At the DFT (PBEsol) level, tetragonal magnesium molybdenum silicide MgMo₂Si₂ (#127) (remark: without LO-TO splitting) shows a top zone-centre optical mode of 519 1/cm.
At the DFT (PBEsol) level, orthorhombic barium copper hafnium sulfide BaCu₂HfS₄ (#23) (remark: without LO-TO splitting) shows a top zone-centre optical mode of 367 1/cm.
According to PET-OMat-S (machine-learned potential), hexagonal Mo-Pd compound MoPd₃ (#194) (remark: without LO-TO splitting) has a top zone-centre optical mode of 214 1/cm.
At the DFT (PBEsol) level, orthorhombic Rb₂PdF₃Br (#38) (remark: without LO-TO splitting) shows a top zone-centre optical mode of 509 1/cm.